Computed values

amorphous indium gallium zinc oxide with an atomic ratio of In:Ga:Zn = 5:1:6, O atom (bonded to 1 In and 3 Zn; 2.83 Å from the defect) at an O vacancy holding one H (charge -1; as H on metal; the missing O was bonded to 2 In and 2 Zn; nearest metals In at 1.6 Å, In at 1.9 Å, In at 2.5 Å, Zn at 2.5 Å and Zn at 2.8 Å) | r²SCAN (remark: not checked against measurements; a learned potential made the glass; it may ionize in a larger cell; metals trap two of the electrons, and in HSE06 such forms are almost never as stable as charge +1; includes a lasting rearrangement of the glass; without the cell's charged background, about 0.2 eV higher per unit of positive charge; with the core hole its sign may differ) | O 1s binding energy shift in the initial-state approximation, relative to the O mean in the pristine film 0.52 eV | initial-state chemical shift of the O 1s XPS binding energy from the same atom's defect-free value 0.20 eV
β-Si3N4(0001) with 6.0 NH2 and 6.0 NH per nm², reaction N-H* + N-SiCl3* → (N)2SiCl2* + HCl (later ligand exchange; following N-H* + SiCl4 → N-SiCl3* + HCl; the grafted Si is bonded to one NH of the surface), 1.50 nm² cell | ωB97M-V//r2SCAN+rVV10 with a CCSD(T) cluster correction (remark: r2SCAN+rVV10 missed its lab check on barriers) | barrier height 2.16 eV | E_a,rev (from adsorbed products) 1.77 eV
amorphous InGaZnO4 (cooled at 270 K/ps), In atom (with a share of the trapped electrons; neighbours O at 2.12, 2.14 and 2.18 Å; nearest metal In at 2.90 Å; 3.11 Å from the defect) at interstitial H (charge -1; as a hydroxyl; nearest metals Ga at 2.5 Å, Ga at 2.6 Å, Zn at 2.6 Å, In at 2.7 Å and Ga at 2.8 Å) | r²SCAN (remark: a learned potential made the glass; it may ionize in a larger cell; metals trap two of the electrons, and in HSE06 such forms are almost never as stable as charge +1; includes a lasting rearrangement of the glass) | s-electron gain inside the atomic sphere vs. the same atom with no defect 0.20
pair of neutral C and Tl atoms in vacuum, lowest-lying state found, unrestricted orbitals | scalar-relativistic r2SCAN | ⟨S²⟩ value at R = 1.8 Å 3.76 | ⟨S²⟩ value at R = 2 Å 3.76